DFT results

Ca6GaN5 (P6_3/mcm) by r2SCAN+rVV10 -> volume per atom 17 Å³/atom
ordered TiGe1.5Si0.5 (Pmma), sulfur interstitial (S_i) by r2SCAN meta-GGA -> lattice volume expansion due to a single sulfur interstitial 33.7 Å3, change in total magnetization of the cell upon insertion of one S atom 0.00 μB
Ag3TiTe4 (P-43m) by r2SCAN meta-GGA -> volume per atom 34 Å³/atom
BaCu2O2 (I4_1/amd) by HSE06 hybrid DFT -> calculated smallest direct band-gap energy Eg,dir 2.61 eV, calculated band gap with SOC 2.57 eV, density ρ 5.92 g/cm^3, formation energy ΔEcp relative to the most competing phases -51 meV atom⁻¹